DFT-LDA predicts that Sn substituting for Bi in Bi2Se3 (bismuth triselenide) (R-3c, #167) (1/12 substitution) (remark: doubtful: the moment doesn't fit the electron count, so bands are partly filled on this k-mesh) has a total spin magnetic moment of the cell of 0.551 μB and a largest local magnetic moment (spin contribution) of 0.088 μB.
r²SCAN predicts that a neutral vacancy on the Y sublattice in NiYSi (I4_1md, #109) (30-atom supercell) has an average displacement of first-nearest-neighbor atoms away from the defect site of -0.008 angstrom and a largest displacement of a host atom of 0.044 angstrom.